Calculated properties

Calculations on tetragonal Cs2K2OCl2 in I4/mmm, #139 with r2SCAN+rVV10 shifted to the HSE06 gap yield a long-wavelength index of refraction of 1.64, an optical permittivity ε_opt of 2.68, a RI at 589 nm of 1.67, a Δn(λ → ∞) of 0.116, a double refraction for 589 nm light of 0.152 and a direct absorption onset at α = 1 μm⁻¹ of 2.81 eV. With r2SCAN with spin–orbit coupling, we obtain for trigonal WTeSe in P-3m1, #164 a spin splitting ΔEVB of 0.00 meV, a spin-splitting coefficient αVB of 0.00 eV Å, a conduction-band spin splitting of 0.00 meV and a linear spin-splitting coefficient of the conduction band of 0.00 eV Å.